{"formula": "triclinic Au2 C1 Ir1 La8", "sg": "P1̄", "xc": "r2SCAN", "mean Bader basin volume (La) [Å³]": 29.8, "mean Bader basin volume (Ir) [Å³]": 37.6, "mean Bader basin volume (Au) [Å³]": 36.5, "mean Bader basin volume (C) [Å³]": 18.3}
{"formula": "Sr5Ir3O12", "sg": "P-62m", "xc": "r2SCAN", "mean Bader basin volume (Sr) [Å³]": 15.7, "mean Bader basin volume (Ir) [Å³]": 13.0, "mean Bader basin volume (O) [Å³]": 13.1}
{"formula": "orthorhombic In1 Se3 Sn2", "sg": "Immm", "xc": "r2SCAN+rVV10", "mean Bader basin volume (In) [Å³]": 21.8, "mean Bader basin volume (Sn) [Å³]": 23.1, "mean Bader basin volume (Se) [Å³]": 29.7}
{"formula": "BaSrAuI", "sg": "R3m", "xc": "r2SCAN+rVV10", "mean Bader basin volume (Ba) [Å³]": 30.5, "mean Bader basin volume (Sr) [Å³]": 23.7, "mean Bader basin volume (Au) [Å³]": 46.1, "mean Bader basin volume (I) [Å³]": 53.8}